First-principles data

| Crystal | System | Theory | Remark | Ti-F separation at the saddle point (bond formed in the reaction) [Å] | F-H separation at the saddle point (bond formed in the reaction) [Å] | O-H separation at the saddle point (bond formed in the reaction) [Å] | F–H distance at the saddle point, shorter of two bonds broken by the reaction [Å] | F-H distance at the transition state, a bond that the reaction breaks, longer of two [Å] | Lower bound on the imaginary frequency of the transition state [cm⁻¹] |
|---|---|---|---|---|---|---|---|---|---|
| Cl-terminated rutile TiO₂(110) with terminal and bridging chlorine coverages of 2.6 and 2.6 nm⁻², respectively | etch step *TiCl2 + *O + HF(g) + HF(g) → *TiCl2-F + *O-H + HF(g), where F is shared with Ti (HF splitting its H-F bond over TiCl2 and O, with a second HF as the proton's relay), initial bond lengths of one Ti at the site: Ti–O 1.83, 1.84, 1.96, 2.01 Å and Ti–Cl 2.47, 2.50 Å, 1.15 nm² cell | r2SCAN+rVV10 | includes the strain of a crowded layer; sensitive to the slab's thickness; the saddle covers only a later part of the step | 2.34 | 1.42 | 2.06 | 0.95 | 0.99 | 318 |